1. ZrTaPt8 (Cmmm): SCAN density of states within about 0.2 eV of the Fermi level 0.949 states/eV per atom
2. Zn4Pb3CdSe8 (P3m1): PBEsol (remark: doubtful: the gap is so narrow that the bands may be inverted) mean electron effective mass 0.81 m_e
3. Bi2Ag2Ca2Se3S3 (Pm): revTPSS computed smallest direct gap 1.369 eV
4. Cu3Ag (Pmmn): r²SCAN density 9.565 g/cm³, mean distance to the nearest neighbour 2.554 Å, lattice constant a 4.274 Å, lattice constant b 5.261 Å, lattice constant c 4.610 Å, mean distance from the Ag site to its 12 nearest neighbours 2.652 Å
5. Pt3Pd2Co2 (Imm2): PBEsol net magnetic moment 0.81 μB/atom
6. Ag5Ge (Amm2): PET-MAD-S 1.6 (machine-learned potential) lowest optical phonon at the zone centre (negative if imaginary) 46.94 cm⁻¹
7. YPd2Sn2 (I4/mmm), on the lattice of YPd2Ge2: AM05 density of states within about 0.2 eV of the Fermi level 0.431 states/eV per atom
8. SnPt6Ta (P4/mmm), fixed TaPt6Ga cell: TM density of states within about 0.2 eV of the Fermi level 0.506 states/eV per atom
9. Al4PtCo2Ir (R-3m): PBEsol+DMFT largest lasting moment of a d shell in the paramagnet 0.525 μB, largest instantaneous moment of a d shell 1.401 μB, mass enhancement of the quasiparticles 1.901
10. Cu8V (I4/mmm), uniaxial ε_[001] = +4.5%, ε⊥ = 0: PBEsol (remark: not the ground state) computed band gap 0.00 eV
11. FeCoPtAu5 (Pmm2): optB88-vdW computed band gap 0.00 eV
12. LiBaAgHfS4 (P-42c): LDA (remark: doubtful: it includes the strain energy of another functional's geometry) formation energy -1.43 eV/atom
13. MgSr4O5 (I4/m): HSE06 computed smallest direct gap 5.043 eV
14. Zr3S2Te2Se2 (P1), P1 order with 67% unlike pairs: HSE06+D3(BJ) computed band gap 0.64 eV
15. Li2HPS4 (P1), -2% [100] uniaxial strain: r²SCAN+D3(BJ) computed smallest direct gap 2.986 eV
16. Al3Ag2IrHf3 (P-62m), external pressure of 12 GPa: r²SCAN reflectance at 589 nm 50.89 %, refractive index at 589 nm 2.971, extinction coefficient at 589 nm 2.903, refractive index at 193 nm 2.029, extinction coefficient at 193 nm 2.015